Computed values

Crystal	System	Method	Remark	Result
SiO$_2$(101) (α-cristobalite, single SiOH: 4.9 nm⁻²)	surface O atom (bonded to H and Si, and to Hf of the adsorbate; 0.2 Å below the adsorbate-free surface's top heavy atom) beside the adsorbed product of the step Ga-O-H* + HfCl4 → Ga-O-HfCl3* + HCl (earlier: GaMe3 binds at O-H and loses Me as CH4, then H2O replaces the grafted group's Me with OH, releasing CH4 (twice)), coverage 0.61 per nm²	r2SCAN ΔSCF on r2SCAN+rVV10 geometries	its lab check passed, but had no case like this; the product may have lower forms	O 1s XPS binding energy referred to the vacuum level of the surface before adsorption and calibrated to a single measured peak 539.02 eV; XPS chemical shift of O 1s from the substrate component 1.05 eV; initial-state contribution to the O 1s core-level shift relative to the substrate peak 1.04 eV; O 1s XPS shift due to final-state effects, measured from the substrate's own peak 0.01 eV
hydroxylated alpha-phase Al$_2$O$_3$ (0001) with 15.3 × 10¹⁴ bridging OH groups per cm²	surface O atom (bonded to H and 2 Al, and to Zr of the adsorbate; donating 2 H bonds to O; level with the adsorbate-free surface's top heavy atom; one of 3 alike) beside intact adsorbed ZrBr4, coverage 0.73 per nm²	HSE06 ΔSCF on r2SCAN+rVV10 geometries	its lab check passed, but had no case like this	O 1s XPS binding energy referred to the vacuum level of the surface before adsorption and calibrated to a single measured peak 536.03 eV; XPS chemical shift of O 1s from the substrate component 1.87 eV
hydroxylated monoclinic HfO2(-111), with 2.3 terminal OH and 2.3 bridging OH per nm²	surface O atom (bonded to 3 Hf, and to Si of the adsorbate; 1.0 Å below the adsorbate-free surface's top heavy atom) beside reacted SiCl4 (split into Cl3Si (on Hf and O) and Cl (on Hf)), coverage 0.76 per nm²	PBEsol ΔSCF on r2SCAN+rVV10 geometries	its lab check passed, but had no case like this; other products may be lower	O 1s XPS binding energy referred to the vacuum level of the surface before adsorption and calibrated to a single measured peak 536.25 eV; XPS chemical shift of O 1s from the substrate component 0.90 eV
Ru(0001) with one hcp-bound O atom per four top-layer Ru atoms (2×2 periodicity)	O atom (bonded to Mo, and to 2 Ru of the surface) of intact adsorbed MoO2Cl2, coverage 0.99 per nm²	PBEsol ΔSCF on r2SCAN+rVV10 geometries	its lab check passed, but had no case like this; at best metastable, as a reacted form is lower	binding energy of the O 1s photoemission line (zero at the Fermi level, calibrated using one measured line) 530.13 eV
β-Si3N4(0001) with 6.0 NH2 and 6.0 NH per nm²	O atom (in a molecule with no bond to the surface; bonded to C; accepting an H bond from N) of intact adsorbed acetic acid, coverage 0.67 per nm²	r2SCAN ΔSCF on r2SCAN+rVV10 geometries	its lab check passed, but had no case like this	O 1s XPS binding energy referred to the vacuum level of the surface before adsorption and calibrated to a single measured peak 535.84 eV
half-monolayer (2×1) phase of O in triply coordinated sites on Mo(110)	O atom (bonded to H and C, and to 2 Mo of the surface) of intact adsorbed hexafluoroacetylacetone (enol), coverage 0.89 per nm²	RPBE ΔSCF on r2SCAN+rVV10 geometries	its lab check passed, but had no case like this; at best metastable, as a reacted form is lower	binding energy of the O 1s photoemission line (zero at the Fermi level, calibrated using one measured line) 533.70 eV
clean Si-Co-Si trilayer-terminated CoSi$_2$(111)	O atom (bonded to N, and to Si of the surface) of intact adsorbed N2O, coverage 0.91 per nm²	RPBE ΔSCF on r2SCAN+rVV10 geometries	its lab check passed, but had no case like this; at best metastable, as a reacted form is lower	binding energy of the O 1s photoemission line (zero at the Fermi level, calibrated using one measured line) 531.38 eV
Si(100)-(2×1):H,NH$_2$ with one of each on every dimer and all NH$_2$ along the same edge of the row	O atom (in ClMoO2; bonded to Mo; one of 2 alike) of the adsorbed product of the step N-H* + MoO2Cl2 → N-MoO2Cl* + HCl, coverage 0.85 per nm²	r2SCAN ΔSCF on r2SCAN+rVV10 geometries	its lab check passed, but had no case like this; the product may have lower forms; less sure, as electrons probably drifted into a level that the hole pulls down	O 1s XPS binding energy referred to the vacuum level of the surface before adsorption and calibrated to a single measured peak 535.03 eV